Simulation summary

According to DFT-r2SCAN, a (110)-oriented surface of tetragonal Ni$_{5}$PrB$_{2}$ (P4/mmm, no. 123) has an E$_{ad}$ (intact CH$_{4}$, r2SCAN) of -0.30 eV.
According to DFT-r2SCAN, a (001)-oriented surface of orthorhombic GaPt$_{3}$La$_{4}$ (Pmm2, no. 25) has an E$_{ad}$ (intact CH$_{4}$, r2SCAN) of -0.15 eV.